compound	case	method	remark	result
free pair of neutral silicon and niobium atoms	energies in the center-of-mass system, collision at zero impact parameter, lowest state found	scalar-relativistic r²SCAN	not checked against measurements	distance of closest approach at 1000 eV 0.519 Å; distance of closest approach at 3000 eV 0.3458 Å
free pair of neutral zinc and selenium atoms	energies in the center-of-mass system, collision at zero impact parameter, lowest state found	scalar-relativistic CCSD(T)	not checked against measurements	distance of closest approach at 1 eV 1.778 Å; distance of closest approach at 3 eV 1.670 Å; distance of closest approach at 10 eV 1.482 Å; distance of closest approach at 30 eV 1.260 Å; distance of closest approach at 100 eV 1.006 Å; distance of closest approach at 300 eV 0.799 Å
free pair of neutral tellurium and thallium atoms	energies in the center-of-mass system, collision at zero impact parameter, lowest state found	scalar-relativistic MP2	not checked against measurements; lacks spin-orbit coupling, which matters here	distance of closest approach at 1 eV 2.070 Å; distance of closest approach at 3 eV 1.978 Å; distance of closest approach at 10 eV 1.796 Å; distance of closest approach at 30 eV 1.568 Å; distance of closest approach at 100 eV 1.291 Å
free pair of neutral vanadium and copper atoms	energies in the center-of-mass system, collision at zero impact parameter, lowest state found	scalar-relativistic CCSD(T)	not checked against measurements	distance of closest approach at 1 eV 1.779 Å; distance of closest approach at 3 eV 1.642 Å; distance of closest approach at 10 eV 1.410 Å; distance of closest approach at 100 eV 0.935 Å; distance of closest approach at 300 eV 0.715 Å; distance of closest approach at 1000 eV 0.518 Å
free pair of neutral sulfur and niobium atoms	energies in the center-of-mass system, collision at zero impact parameter, lowest state found	scalar-relativistic Hartree-Fock	not checked against measurements	distance of closest approach at 1 eV 1.763 Å; distance of closest approach at 3 eV 1.688 Å; distance of closest approach at 10 eV 1.531 Å; distance of closest approach at 30 eV 1.315 Å; distance of closest approach at 100 eV 1.038 Å; distance of closest approach at 300 eV 0.788 Å
free pair of neutral potassium and nickel atoms	energies in the center-of-mass system, collision at zero impact parameter, lowest state found	scalar-relativistic ωB97M-V	not checked against measurements	distance of closest approach at 1000 eV 0.502 Å; distance of closest approach at 3000 eV 0.3348 Å
free pair of neutral calcium and cesium atoms	energies in the center-of-mass system, collision at zero impact parameter, lowest state found	scalar-relativistic MP2	not checked against measurements	distance of closest approach at 1 eV 3.157 Å; distance of closest approach at 3 eV 2.527 Å; distance of closest approach at 30 eV 1.575 Å; distance of closest approach at 100 eV 1.191 Å; distance of closest approach at 300 eV 0.886 Å; distance of closest approach at 1000 eV 0.612 Å
free pair of neutral molybdenum and lanthanum atoms	energies in the center-of-mass system, collision at zero impact parameter, lowest state found	scalar-relativistic PBE0	not checked against measurements	distance of closest approach at 1 eV 1.838 Å; distance of closest approach at 3 eV 1.770 Å; distance of closest approach at 10 eV 1.634 Å; distance of closest approach at 30 eV 1.452 Å; distance of closest approach at 100 eV 1.208 Å; distance of closest approach at 300 eV 0.967 Å
free pair of neutral chlorine and barium atoms	energies in the center-of-mass system, collision at zero impact parameter, lowest state found	scalar-relativistic r²SCAN	not checked against measurements	distance of closest approach at 1 eV 1.931 Å; distance of closest approach at 3 eV 1.860 Å; distance of closest approach at 10 eV 1.695 Å; distance of closest approach at 30 eV 1.458 Å; distance of closest approach at 100 eV 1.150 Å; distance of closest approach at 300 eV 0.857 Å
free pair of neutral krypton and rhenium atoms	energies in the center-of-mass system, collision at zero impact parameter, lowest state found	scalar-relativistic r²SCAN	not checked against measurements; lacks spin-orbit coupling, which matters here	distance of closest approach at 1 eV 2.465 Å; distance of closest approach at 3 eV 2.114 Å; distance of closest approach at 10 eV 1.766 Å; distance of closest approach at 30 eV 1.480 Å; distance of closest approach at 100 eV 1.185 Å
an isolated pair of neutral Sr and Zr atoms	lowest electronic state found, head-on collision, by centre-of-mass energy	scalar-relativistic MP2	not checked against measurements	distance of closest approach at 3 eV 2.034 Å; distance of closest approach at 10 eV 1.761 Å; distance of closest approach at 30 eV 1.480 Å; distance of closest approach at 100 eV 1.178 Å; distance of closest approach at 300 eV 0.910 Å; distance of closest approach at 1000 eV 0.645 Å
free pair of neutral lithium and rhenium atoms	energies in the center-of-mass system, collision at zero impact parameter, lowest state found	scalar-relativistic PBE0	not checked against measurements; lacks spin-orbit coupling, which matters here	distance of closest approach at 1 eV 1.823 Å; distance of closest approach at 3 eV 1.605 Å; distance of closest approach at 10 eV 1.247 Å; distance of closest approach at 30 eV 0.991 Å; distance of closest approach at 100 eV 0.741 Å
free pair of neutral palladium and bismuth atoms	energies in the center-of-mass system, collision at zero impact parameter, lowest state found	scalar-relativistic LDA	not checked against measurements; lacks spin-orbit coupling, which matters here	distance of closest approach at 1 eV 1.944 Å; distance of closest approach at 3 eV 1.872 Å; distance of closest approach at 10 eV 1.722 Å; distance of closest approach at 30 eV 1.525 Å; distance of closest approach at 100 eV 1.266 Å
free pair of neutral phosphorus and chlorine atoms	energies in the center-of-mass system, collision at zero impact parameter, lowest state found	scalar-relativistic ωB97M-V	not checked against measurements	distance of closest approach at 1000 eV 0.4284 Å; distance of closest approach at 3000 eV 0.2633 Å
free pair of neutral potassium and lanthanum atoms	energies in the center-of-mass system, collision at zero impact parameter, lowest state found	scalar-relativistic MP2	not checked against measurements; less sure, as one determinant describes the pair poorly	distance of closest approach at 3000 eV 0.4168 Å
an isolated pair of neutral P and Sr atoms	lowest electronic state found, head-on collision, by centre-of-mass energy	scalar-relativistic PBE0	not checked against measurements	distance of closest approach at 1 eV 1.995 Å; distance of closest approach at 3 eV 1.854 Å; distance of closest approach at 10 eV 1.605 Å; distance of closest approach at 30 eV 1.333 Å; distance of closest approach at 100 eV 1.044 Å; distance of closest approach at 300 eV 0.766 Å
an isolated pair of neutral W and Ir atoms	lowest electronic state found, head-on collision, by centre-of-mass energy	scalar-relativistic r²SCAN	not checked against measurements	distance of closest approach at 300 eV 0.990 Å; distance of closest approach at 1000 eV 0.765 Å; distance of closest approach at 3000 eV 0.582 Å
free pair of neutral indium and cesium atoms	energies in the center-of-mass system, collision at zero impact parameter, lowest state found	scalar-relativistic Hartree-Fock	not checked against measurements	distance of closest approach at 1 eV 2.739 Å; distance of closest approach at 3 eV 2.407 Å; distance of closest approach at 10 eV 2.003 Å; distance of closest approach at 30 eV 1.644 Å; distance of closest approach at 100 eV 1.287 Å; distance of closest approach at 300 eV 1.013 Å
free pair of neutral sulfur and chromium atoms	energies in the center-of-mass system, collision at zero impact parameter, lowest state found	scalar-relativistic r²SCAN	not checked against measurements	distance of closest approach at 1 eV 1.591 Å; distance of closest approach at 3 eV 1.525 Å; distance of closest approach at 10 eV 1.376 Å; distance of closest approach at 30 eV 1.167 Å; distance of closest approach at 100 eV 0.907 Å; distance of closest approach at 300 eV 0.693 Å
free pair of neutral manganese and molybdenum atoms	energies in the center-of-mass system, collision at zero impact parameter, lowest state found	scalar-relativistic CCSD(T)	not checked against measurements	distance of closest approach at 10 eV 1.382 Å; distance of closest approach at 30 eV 1.210 Å; distance of closest approach at 100 eV 0.992 Å; distance of closest approach at 300 eV 0.795 Å; distance of closest approach at 1000 eV 0.594 Å; distance of closest approach at 3000 eV 0.4121 Å
free pair of neutral gallium and tin atoms	energies in the center-of-mass system, collision at zero impact parameter, lowest state found	scalar-relativistic Hartree-Fock	not checked against measurements	distance of closest approach at 1000 eV 0.639 Å; distance of closest approach at 3000 eV 0.4593 Å
free pair of neutral selenium and molybdenum atoms	energies in the center-of-mass system, collision at zero impact parameter, lowest state found	scalar-relativistic Hartree-Fock	not checked against measurements	distance of closest approach at 1 eV 2.006 Å; distance of closest approach at 3 eV 1.878 Å; distance of closest approach at 10 eV 1.665 Å; distance of closest approach at 30 eV 1.424 Å; distance of closest approach at 100 eV 1.138 Å; distance of closest approach at 300 eV 0.876 Å
free pair of neutral chromium and molybdenum atoms	energies in the center-of-mass system, collision at zero impact parameter, lowest state found	scalar-relativistic ωB97M-V	not checked against measurements	distance of closest approach at 1 eV 1.619 Å; distance of closest approach at 3 eV 1.515 Å; distance of closest approach at 10 eV 1.364 Å; distance of closest approach at 30 eV 1.199 Å; distance of closest approach at 100 eV 0.989 Å; distance of closest approach at 300 eV 0.794 Å
free pair of neutral hydrogen and titanium atoms	energies in the center-of-mass system, collision at zero impact parameter, lowest state found	scalar-relativistic Hartree-Fock	not checked against measurements	distance of closest approach at 1 eV 1.284 Å; distance of closest approach at 3 eV 1.157 Å; distance of closest approach at 10 eV 0.907 Å; distance of closest approach at 30 eV 0.658 Å; distance of closest approach at 100 eV 0.441 Å; distance of closest approach at 300 eV 0.2796 Å
free pair of neutral neon and iron atoms	energies in the center-of-mass system, collision at zero impact parameter, lowest state found	scalar-relativistic PBE0	not checked against measurements	distance of closest approach at 1000 eV 0.4039 Å; distance of closest approach at 3000 eV 0.2575 Å
free pair of neutral oxygen and mercury atoms	energies in the center-of-mass system, collision at zero impact parameter, lowest state found	scalar-relativistic PBE0	not checked against measurements	distance of closest approach at 1000 eV 0.4981 Å; distance of closest approach at 3000 eV 0.336 Å
an isolated pair of neutral Cl and Ag atoms	lowest electronic state found, head-on collision, by centre-of-mass energy	scalar-relativistic Hartree-Fock	not checked against measurements	distance of closest approach at 1 eV 1.829 Å; distance of closest approach at 3 eV 1.735 Å; distance of closest approach at 10 eV 1.547 Å; distance of closest approach at 30 eV 1.310 Å; distance of closest approach at 100 eV 1.028 Å; distance of closest approach at 300 eV 0.802 Å
free pair of neutral carbon and lanthanum atoms	energies in the center-of-mass system, collision at zero impact parameter, lowest state found	scalar-relativistic r²SCAN	not checked against measurements	distance of closest approach at 300 eV 0.651 Å; distance of closest approach at 1000 eV 0.4385 Å; distance of closest approach at 3000 eV 0.2799 Å
free pair of neutral molybdenum and iridium atoms	energies in the center-of-mass system, collision at zero impact parameter, lowest state found	scalar-relativistic CCSD(T)	not checked against measurements; lacks spin-orbit coupling, which matters here	distance of closest approach at 1 eV 1.701 Å; distance of closest approach at 3 eV 1.653 Å; distance of closest approach at 10 eV 1.543 Å; distance of closest approach at 30 eV 1.385 Å; distance of closest approach at 100 eV 1.167 Å
free pair of neutral magnesium and argon atoms	energies in the center-of-mass system, collision at zero impact parameter, lowest state found	scalar-relativistic r²SCAN	not checked against measurements	distance of closest approach at 1000 eV 0.4092 Å; distance of closest approach at 3000 eV 0.2467 Å
free pair of neutral zirconium and lanthanum atoms	energies in the center-of-mass system, collision at zero impact parameter, lowest state found	scalar-relativistic Hartree-Fock	not checked against measurements	distance of closest approach at 1000 eV 0.710 Å; distance of closest approach at 3000 eV 0.508 Å
free pair of neutral nitrogen and antimony atoms	energies in the center-of-mass system, collision at zero impact parameter, lowest state found	scalar-relativistic MP2	not checked against measurements	distance of closest approach at 1 eV 1.459 Å; distance of closest approach at 3 eV 1.413 Å; distance of closest approach at 10 eV 1.304 Å; distance of closest approach at 30 eV 1.141 Å; distance of closest approach at 100 eV 0.898 Å; distance of closest approach at 300 eV 0.666 Å